## Pd8Te in I4/mmm, magnesium dissolved at low concentration
DFT (r2SCAN) results
remark: it replaces Te
dissolution energy at saturation: -0.11 eV
solute-induced volume change: -4.9 Å³ per solute atom

## MoAl5 in P321, (10-11) surface, ending in Al (out of 7 Al) over half a plane of Al, Al (out of Mo2Al3), Al (out of 6 Al), half a plane of Al, Al (out of MoAl2), Mo (out of MoAl), 3 Al (out of 5 Al), Al, Al (out of MoAl2), Mo (out of MoAl), half a plane of Al, 4 Al (out of 6 Al), Al, Mo2Al2 (out of Mo2Al3), half a plane of Al, 4 Al (out of 7 Al) and 2 Al and, on the other side, ending in 3 Al (out of 7 Al) over half a plane of Al, Al (out of Mo2Al3), 2 Al (out of 6 Al), half a plane of Al, Al (out of MoAl), MoAl (out of MoAl2), MoAl, 2 Al (out of 5 Al), Al, Al (out of MoAl), MoAl (out of MoAl2), MoAl, half a plane of Al, 5 Al (out of 6 Al), Al, Mo2Al2 (out of Mo2Al3), half a plane of Al, 6 Al (out of 7 Al) and 2 Al
DFT (r2SCAN) results
average surface formation energy: 1.68 J/m^2
azimuthally averaged mean surface stress (tensile > 0): 1.3 N/m

## MgGa2TeO6 in C2/c, (11-1) surface, top layer GaO, then MgO
DFT (r2SCAN) results
surface LUMO depth below the bulk conduction band minimum: 0.11 eV
half the trace of the surface stress tensor (tensile positive): -0.4 N/m

## L12 LuAl3, (110) surface, top layer a half layer of Al, then LuAl
DFT (r2SCAN) results
workfunction: 4.0 eV

## zinc(II) selenide, N substitutional on Se (NSe)
hybrid DFT (HSE06) results
acceptor ionization energy (0/1-): 0.11 eV
trap depth Ec − Et (0/1-): 2.31 eV
experimental value: ZnSe (F-43m): defect level above the valence band 92 meV (for N, acceptor, approximate), defect level above the valence band 111 meV, or 0.111 eV (for N, acceptor, activation energy)

## YMg1−xAux (x = 0.5) in Pm-3m, random-alloy phase
DFT (r2SCAN) results
heat of mixing: 5.8 meV atom⁻¹
enthalpic interaction parameter: 0.046 eV per shared site
ρ_calc: 6.63 g cm⁻³
(V − V_Vegard)/V_Vegard: -1.4 %

## wadeite (K$_{2}$ZrSi$_{3}$O$_{9}$), Tm-for-K substitution, in the growth environment that most promotes this defect
r2SCAN with HSE06 band edges results
remark: further charges may be stable
defect formation energy ΔHD,q (q = +2, EF = EV): -5.96 eV
defect formation energy ΔHD,q (q = +1, EF = EV): -0.83 eV
defect formation energy ΔHD,q (q = 0, EF = EV): 5.12 eV

## CrNb3S6 in P6322, (10-10) surface, top layer CrNb2S4, then CrNb2S4
DFT (r2SCAN) results
workfunction: 4.3 eV

## L21 Co2HfAl, (100) surface, top layer 2 Co, then HfAl
DFT (r2SCAN) results
workfunction: 4.3 eV

## Mg8B5N10I in Imma, Be substitutional on B (BeB), site 8h at 0 0.11 0.1, in the growth that favours it most
r2SCAN with HSE06 band edges results
remark: further charges may be stable
formation energy with the Fermi level at midgap: 2.14 eV

## K2CrO4 in Pnma, neutral K vacancy, site 4c at 0.34 0.25 0.92, K-rich
DFT (r2SCAN) results
ΔEf: 5.5 eV

## moganite (silicon dioxide), H interstitial (H_i), in the growth that favours it most
r2SCAN with HSE06 band edges results
defect formation energy ΔHD,q (q = +1, EF = EV): -2.06 eV
defect formation energy ΔHD,q (q = 0, EF = EV): 3.48 eV
defect formation energy ΔHD,q (q = -1, EF = EV): 7.99 eV

## CaGaGe in P63/mmc, (10-10) surface, top layer 0.5 Ca (out of 2 Ca), then Ga (out of GaGe), Ge (out of GaGe), 1.5 Ca (out of 2 Ca) and GaGe
DFT (r2SCAN) results
Δz of surface Ca (positive away from the slab center): -0.13 Å

## ScAl7N8 in Cm, Al vacancy (VAl), site 2a at 0.51 0 0.01
r2SCAN with HSE06 band edges results
remark: further charges may be stable
trap level Et − Ev (2-/3-): 3.00 eV
trap depth Ec − Et (2-/3-): 2.35 eV

## AcBi3S6 in P21/m, S vacancy (VS), site 2e at 0.1 0.25 0.93, in the growth that favours it most
r2SCAN+rVV10 with HSE06 band edges results
remark: further charges may be stable
defect formation energy ΔHD,q (q = +2, EF = EV): -1.02 eV
defect formation energy ΔHD,q (q = +1, EF = EV): 0.20 eV
defect formation energy ΔHD,q (q = 0, EF = EV): 1.20 eV

## Tl2Fe3S4 in Ibam, (110) surface, top layer Fe, then 2 S, Tl and Fe
DFT (r2SCAN) results
m_loc of the uppermost Fe sites: 3.22 Bohr magnetons

## ZnBeGe2N4 in I-4, (110) surface, top layer N, then BeGe, from the bulk band edges
hybrid DFT (HSE06) results
valence band maximum below the vacuum level: 7.2 eV

## nickel, (110) surface, top layer a half layer of Ni, then Ni
DFT (r2SCAN) results
surface energy σ: 2.5 J/m^2
experimental value: Ni (Fm-3m): mean surface energy 2.385 J/m² (high temperature, printed temperature unit doubtful)

## ErBi2O4Cl in P4/mmm, S substitutional on Cl (SCl)
r2SCAN with HSE06 band edges results
remark: further charges may be stable; 4f levels left out
acceptor ionization energy (0/1-): 1.06 eV
trap depth Ec − Et (0/1-): 1.39 eV

## Ca2MgO3 in P-3m1, (10-12) surface, top layer Ca2MgO3, then Ca2MgO3
DFT (r2SCAN) results
surface LUMO depth below the bulk conduction band minimum: 0.93 eV
half the trace of the surface stress tensor (tensile positive): 2.5 N/m

## layered perovskite potassium tetrafluoromanganate(II), (110) surface, top layer a half layer of F, then K2MnF2
r2SCAN+U results
Δz of surface F (positive away from the slab center): -0.37 Å

## LiB6C in Amm2, (120) surface, top layer LiB, then 2 B
DFT (r2SCAN) results
workfunction: 4.5 eV

## wurtzite-stannite copper cadmium germanium sulfide in Pmn21, (110) surface, top layer CdS, then CuS
DFT (r2SCAN) results
half the trace of the surface stress tensor (tensile positive): -0.3 N/m

## Tb2Ni2Sn in P4/mbm, (201) surface, top layer Ni, then Tb
DFT (r2SCAN) results
surface energy σ: 1.1 J/m^2

## Ba3NF3 in P21/m, Eu substitutional on Ba (EuBa), site 2e at 0.08 0.25 0.37
r2SCAN with HSE06 band edges results
number of unpaired electrons per defect of charge +2: 5
number of unpaired electrons per defect of charge +1: 6
number of unpaired electrons per defect of charge 0: 7

## Y2PtSi3 in P6/mmm, (0001) surface, top layer 2 Y, then PtSi3 and, on the other side, top layer PtSi3, then 2 Y
DFT (r2SCAN) results
average surface formation energy: 1.83 J/m^2
azimuthally averaged mean surface stress (tensile > 0): 0.5 N/m

## MgCN2 in P63/mmc, Li on Mg's site
r2SCAN with HSE06 band edges results
remark: further charges may be stable
spectral width of the emission at T = 300 K (e⁻ capture, initial q = 0): 0.56 eV

## Ga4SbAs3 in P-43m, Sb-on-Ga antisite defect (SbGa), in the growth that favours it most
r2SCAN+rVV10 with HSE06 band edges results
remark: further charges may be stable
defect formation energy ΔHD,q (q = +2, EF = EV): 0.95 eV
defect formation energy ΔHD,q (q = +1, EF = EV): 1.27 eV
defect formation energy ΔHD,q (q = 0, EF = EV): 1.87 eV

## hafnium triselenide in P21/m
r2SCAN+rVV10 with HSE06 band edges results
p-type doping limit above the VBM: -0.83 eV
n-type doping limit below the CBM: -0.83 eV

## Ba2Gd2O5 in P4mm
DFT (r2SCAN) results
magnetic moment per atom: 0.0 μ_B/atom

## In(SeO3)(OH) in P-1, native O interstitial (O_i)
hybrid DFT (HSE06) results
remark: further charges may be stable
trap level Et − Ev (0/2-): 3.64 eV
trap depth Ec − Et (0/2-): 1.52 eV

## Hf0.625V0.375O2 in P21/c, random alloy
DFT (r2SCAN) results
mean Hf–O NN distance: 2.12 Å
mean V–O NN distance: 1.98 Å